Formula & Space group & Functional & Remark & Result \\
\hline
SrScO & P2/m & DFT-r2SCAN & - & largest atomic moment 0.17 μB; magnetisation 0.00 T; size of the spin polarisation at Fermi level 4 %; lead of parallel spins over the best other order 46 meV per magnetic atom \\
ZrV$_{2}$O$_{5}$ & Cmcm & r²SCAN+U & the magnetic order is undecided & largest atomic moment 1.53 μB; magnetisation 0.47 T; lead of parallel spins over the best other order 0.0 meV per magnetic atom \\
Ba4Sc2Cr4HfV2As2O8 & P4/mmm & DFT-r2SCAN & the magnetic order is undecided & largest atomic moment 2.68 μB; magnetisation 0.26 T; size of the spin polarisation at Fermi level 25 % \\
LaMnF$_{6}$ & P$\bar{1}$ & r²SCAN+U & the magnetic order is undecided & largest atomic moment 3.32 μB; magnetisation 0.42 T; lead of parallel spins over the best other order 0.0 meV per magnetic atom \\
Mg$_{11}$Ni$_{2}$Mn$_{7}$Ge$_{10}$O$_{40}$ & R$\bar{3}$m & r²SCANh & the magnetic order is undecided & largest atomic moment 4.20 μB; magnetisation 0.15 T \\
BaTiO & Cmcm & DFT-r2SCAN & - & largest atomic moment 0.47 μB; magnetisation 0.01 T; size of the spin polarisation at Fermi level 5 %; lead of parallel spins over the best other order -6 meV per magnetic atom \\
Ge$_{2}$IrO$_{6}$ & P4$_{2}$/mnm & DFT-r2SCAN & the magnetic order is undecided & largest atomic moment 0.46 μB; magnetisation 0.00 T; lead of parallel spins over the best other order -1 meV per magnetic atom \\
ZrVZn & P$\bar{4}$m2 & DFT-r2SCAN & - & largest atomic moment 0.99 μB; magnetisation 0.00 T; size of the spin polarisation at Fermi level 0.00 % \\
Sc2Mn3Co & C2/m & DFT-r2SCAN & - & largest atomic moment 3.31 μB; magnetisation 0.30 T; size of the spin polarisation at Fermi level 4 %; lead of parallel spins over the best other order -106 meV per magnetic atom \\
GdFe$_{3}$Be$_{2}$ & P6/mmm & DFT-r2SCAN & - & largest atomic moment 7.39 μB; magnetisation 0.18 T; size of the spin polarisation at Fermi level 43 %; lead of parallel spins over the best other order -126 meV per magnetic atom \\
TiNb$_{3}$Se$_{6}$ & P6$_{3}$22 & r²SCAN+rVV10 & the magnetic order is undecided & largest atomic moment 0.83 μB; magnetisation 0.06 T; size of the spin polarisation at Fermi level 76 %; lead of parallel spins over the best other order 2 meV per magnetic atom \\
Sr$_{4}$CoPd$_{3}$ & Amm2 & DFT-r2SCAN & - & largest atomic moment 1.91 μB; magnetisation 0.10 T; size of the spin polarisation at Fermi level 11 %; lead of parallel spins over the best other order 16 meV per magnetic atom \\